Simulation summary

With HISS, we obtain for the (100) surface of Ga5As4Sb (space group I-4m2) (4.1 Å film) an electron affinity χ of 3.53 eV. Calculations on the (10-10) surface of wurtzite BP (space group P63mc) (11.0 Å film) with HSE06@PBE yield an electron affinity χ of 4.09 eV. Calculations on a neutral missing sulfur atom (next to 2 Mo and 1 W) in a sheet of WMoS2Te2 (periodic cell with 36 atoms) with PBEsol (remark: doubtful) yield an electron affinity χ of 3.57 eV. With AM05, we obtain for a thin (100)-oriented layer of SrZnAsF (thickness ≈ 8 Å, Sb substituted for the outermost As) an electron affinity χ of 2.26 eV. With HSE06+D3, we obtain for a 2D sheet of Hf2S3Se (space group P21/m, #11) (1L) an electron affinity χ of 4.94 eV. Calculations on a 2D sheet of TiMoS4 (space group Cm, #8) (1L) with BEEF-vdW yield an electron affinity χ of 6.35 eV. With r2SCAN+D3(BJ), we obtain for a (11-20)-oriented RbGaPH surface (space group P3m1, #156) (7.9 Å thick film) an electron affinity χ of 1.90 eV. Calculations on sulfur at the bromine position in a sheet of Sr2SeBr2 (on 1 of 14 sublattice sites) with HSE06 (remark: doubtful) yield an electron affinity χ of 5.74 eV. Calculations on a (100)-oriented SrAg4 surface (space group I4/mmm, #139) (4.3 Å thick film) with HISS+SOC (remark: doubtful) yield an electron affinity χ of 3.65 eV. With LDA, we obtain for a 2D sheet of Ga2Se3 (gallium(III) selenide) (space group C2/m, #12) (2L) an electron affinity χ of 4.34 eV. Calculations on a (100)-oriented In5GaP6 surface (space group C2, #5) (12.3 Å thick film) with MS0 yield an electron affinity χ of 3.78 eV. Calculations on the (100) face of Rb2AgBiCl6 (rubidium silver bismuth chloride) (space group I4/m, #87) (7.3 Å thick film) with HISS yield an electron affinity χ of 3.16 eV.